Simulation summary

r²SCAN+rVV10 predicts that NaHgReO₄ (Cmcm) has a hole mass (along c) of 1.7 m_e, a hole mass (along a) of 2.7 m_e and a hole mass (along b) of 15 m_e.
r2SCAN gives K₄InO₃ (P1̄) a hole mass (at 21° from [101]) of 2.5 m_e, a hole mass (at 26° from the normal to the bc plane) of 10 m_e and a hole mass (at 16° from the normal to the ac plane) of 12 m_e.
r2SCAN gives CuIn₅S₈ (C2) a hole mass (along a) of 0.68 m_e, a hole mass (along b) of 2.7 m_e and a hole mass (along c) of 6.0 m_e.
r²SCAN+rVV10 predicts that C₈H₁₄N₂O₂ (P1̄) has a hole mass (at 20° from [1−11]) of 11 m_e, a hole mass (at 11° from b) of 13 m_e and a hole mass (along [10−1]) of 20 m_e.
r²SCAN+U+rVV10 predicts that MgMn(OH)₂Cl₂ (P3m1) has a hole mass (in the ab plane) of 6.3 m_e.
r²SCAN+rVV10 predicts that C₆O₃N₆ (P2₁) has a hole mass (at 12° from the normal to the bc plane) of 4.2 m_e and a hole mass (at 12° from c) of 6.6 m_e.
r²SCAN+rVV10 gives SbXeF₇ (P2₁/c) a hole mass (along b) of 17 m_e and a hole mass (at 14° from a) of 22 m_e.
r²SCAN+rVV10 predicts that Rb₃Bi₂NpTe₆ (C2/m) has a hole mass (at 7° from [101]) of 7.0 m_e, a hole mass (at 13° from [10−1]) of 27 m_e and a hole mass (along b) of 48 m_e.